DFT results

Task: estimate the PBEsol+D3(BJ) result for germanium on the phosphorus site in tetragonal AlPS₄ (No. 82) (with 20% germanium) (remark: doubtful: the moment doesn't fit the electron count, so bands are partly filled on this k-mesh).
Answer: net spin magnetic moment per cell 0.674 μB and largest atomic spin magnetic moment 0.049 μB

Q: What does PBEsol give for the (111) surface of diamond-cubic Ge (Fd-3m) (9.8 Å film, hydrogen-capped)?
A: The surface energy referenced to the bulk and molecular H₂ is 0.311 J m-2.

Q: What does MACE-MPA-0 (machine-learned potential) give for selenium on the antimony site (site 1 of 4) in trigonal ordered Ga₀.₇₅Al₀.₂₅Sb (No. 156) (1 of 16 replaced)?
A: The substitution energy E_sub is -0.33 eV.

Task: estimate the PBE result for monoclinic ordered K₀.₅Na₀.₅AgSe (No. 8) (remark: doubtful: the cell and its end members may not have kept one structure).
Answer: alloy formation enthalpy from the C2/m parent compounds KAg₃Se₂ and KNa₃Se₂ -10.00 meV atom⁻¹

Task: estimate the r2SCAN result for tin on the titanium site (site 2 of 2) in monoclinic ordered Zr₀.₂Ti₀.₈N (No. 12) (1 of 12 replaced).
Answer: unit cell dimension a 10.19 Å, cell parameter along the b axis 3.069 Å, unit cell dimension c 7.538 Å, average distance from the dopant site to its 6 nearest neighbors 2.170 Å and lattice volume change on a per-atom basis 2.211 %

Task: estimate the PBE result for In substituting for Zn in MgZnO2 (P-4m2) (1 in 8) (remark: doubtful).
Answer: substitution energy E_sub 1.10 eV

Q: What does PBE give for orthorhombic Ag₂Na₃Cl₅ (No. 71)?
A: The CBM effective mass is 0.36 m_e.

Q: What does PBEsol give for orthorhombic ordered Al₀.₅In₀.₅As₀.₂₅Sb₀.₇₅ (No. 38)?
A: The mean separation ⟨d⟩ between indium and its 4 closest neighbors is 2.761 Å.